At the ωB97M-V//ωB97X-D3(BJ) level, Br-atom loss on electron ionization of gaseous GeBr₃ (products: GeBr₂⁺ + Br + 2 e⁻) (remark: not checked against measurements) shows a thermochemical onset at 0 K of 11.01 eV.
At the ωB97M-V//ωB97X-D3(BJ) level, H⁻ formation from gaseous MoH₂F₃ by electron-induced ion-pair dissociation, leaving MoHF₃⁺ (remark: not checked against measurements) shows a thermochemical onset at 0 K of 10.52 eV.
At the ωB97M-V//ωB97X-D3(BJ) level, the gas-phase dissociative ionization e⁻ + TiHCl2 → TiHCl + Cl⁺ + 2 e⁻ (remark: not checked against measurements) shows a thermochemical onset at 0 K of 17.57 eV.
According to r2SCAN-D4//ωB97X-D3(BJ), the gas-phase ion-pair formation e⁻ + Ge(OMe)2 → Ge(OMe)⁺ + OCH3⁻ + e⁻ (remark: not checked against measurements) has a thermochemical onset at 0 K of 8.95 eV.
At the PBE0-D3(BJ)//ωB97X-D3(BJ) level, the gas-phase ion-pair formation e⁻ + Nb(NtBu)(NEt2) → Nb(NEt2)⁺ (rearranged) + NtBu⁻ + e⁻ (remark: not checked against measurements; a ground state's spin is unsure) shows a thermochemical onset at 0 K of 10.40 eV.
At the CCSD(T)//ωB97X-D3(BJ) level, the gas-phase dissociative electron attachment e⁻ + BH2(NEtMe) → BH(NEtMe)⁻ + H (remark: not checked against measurements) shows a thermochemical onset at 0 K of 4.54 eV.
According to ωB97M-V//ωB97X-D3(BJ), the dissociative attachment process e + MoCl₃ → Cl⁻ + MoCl₂ in the gas phase (remark: not checked against measurements) has a thermochemical onset at 0 K of 0.35 eV.
According to ωB97M-V//ωB97X-D3(BJ), the gas-phase dissociative ionization e⁻ + Ru(allyl)(cod) → Ru(allyl) + cod⁺ + 2 e⁻ (cod: 1,5-cyclooctadiene) (remark: not checked against measurements) has a thermochemical onset at 0 K of 11.46 eV.
According to ωB97M-V//ωB97X-D3(BJ), the gas-phase dissociative ionization e⁻ + BCl(NMe2) → B(NMe2)⁺ + Cl + 2 e⁻ (remark: not checked against measurements) has a thermochemical onset at 0 K of 12.07 eV.
According to ωB97M-V//ωB97X-D3(BJ), the gas-phase dissociative ionization e⁻ + Si(OH)3(OMe) → Si(OH)3⁺ + OCH3 + 2 e⁻ (remark: not checked against measurements) has a thermochemical onset at 0 K of 11.92 eV.
According to ωB97M-V//ωB97X-D3(BJ), H-atom loss on electron ionization of gaseous CHF=CH (products: C₂HF⁺ + H + 2 e⁻) (parent molecule: 2-fluorovinyl radical) (remark: not checked against measurements) has a thermochemical onset at 0 K of 13.03 eV.
At the r2SCAN-D4//ωB97X-D3(BJ) level, the gas-phase dissociative electron attachment e⁻ + tBuCHO → (CH3)2CCHO + CH3⁻ (parent molecule: 2,2-dimethylpropanal) (remark: not checked against measurements) shows a thermochemical onset at 0 K of 2.83 eV.
According to B2GP-PLYP-D3(BJ)//ωB97X-D3(BJ), the gas-phase electron-impact dissociative ionization MoHCl + e⁻ → Cl⁺ + MoH + 2e⁻ (remark: not checked against measurements) has a thermochemical onset at 0 K of 16.81 eV.
According to r2SCAN-D4//ωB97X-D3(BJ), the gas-phase ion-pair formation e⁻ + W(O)Me2 → W(O)Me⁺ + CH3⁻ + e⁻ (remark: not checked against measurements; a ground state's spin is unsure) has a thermochemical onset at 0 K of 10.75 eV.
At the PBE0-D3(BJ)//ωB97X-D3(BJ) level, the gas-phase dissociative ionization e⁻ + ZnEtI → ZnEt⁺ + I + 2 e⁻ (remark: not checked against measurements) shows a thermochemical onset at 0 K of 10.40 eV.
At the r2SCAN-D4//ωB97X-D3(BJ) level, the SnCl(OH)⁻ + OH channel of dissociative attachment to SnCl(OH)₂ in the gas phase (remark: not checked against measurements) shows a thermochemical onset at 0 K of 0.75 eV.
According to PBE0-D3(BJ)//ωB97X-D3(BJ), Cl⁻ formation from gaseous SnCl₂(OH₂) by electron-induced ion-pair dissociation, leaving SnCl(OH₂)⁺ (remark: not checked against measurements) has a thermochemical onset at 0 K of 6.95 eV.
At the B2GP-PLYP-D3(BJ)//ωB97X-D3(BJ) level, S⁻ formation from gaseous WSF₄ by electron-induced ion-pair dissociation, leaving WF₄⁺ (remark: not checked against measurements) shows a thermochemical onset at 0 K of 12.09 eV.
According to ωB97M-V//ωB97X-D3(BJ), the gas-phase dissociative ionization e⁻ + Mg(vinyl)2 → Mg(vinyl) + C2H3⁺ + 2 e⁻ (remark: not checked against measurements) has a thermochemical onset at 0 K of 11.61 eV.
At the PBE0-D3(BJ)//ωB97X-D3(BJ) level, O-atom loss on electron ionization of gaseous SbOCl₂ (products: SbCl₂⁺ + O + 2 e⁻) (remark: not checked against measurements) shows a thermochemical onset at 0 K of 11.26 eV.
At the CCSD(T)//ωB97X-D3(BJ) level, the gas-phase dissociative ionization e⁻ + PH2(tBu) → PH2 + tBu⁺ + 2 e⁻ (remark: not checked against measurements) shows a thermochemical onset at 0 K of 9.61 eV.
According to ωB97M-V//ωB97X-D3(BJ), the dissociative attachment process e + RuO₂I → O⁻ + RuOI in the gas phase (remark: not checked against measurements; unsure, as CCSD(T) disagrees; a ground state's spin is unsure) has a thermochemical onset at 0 K of 3.18 eV.
At the r2SCAN-D4//ωB97X-D3(BJ) level, the dissociative (e,2e) reaction of gas-phase GeCl₃(NSi₂H₆) leading to neutral GeCl₃ and structurally rearranged NSi₂H₆⁺ (remark: not checked against measurements) shows a thermochemical onset at 0 K of 9.51 eV.
At the B2GP-PLYP-D3(BJ)//ωB97X-D3(BJ) level, the gas-phase dissociative ionization e⁻ + Hf(iPr)(OMe)3 → Hf(OMe)3 + iPr⁺ + 2 e⁻ (remark: not checked against measurements) shows a thermochemical onset at 0 K of 10.31 eV.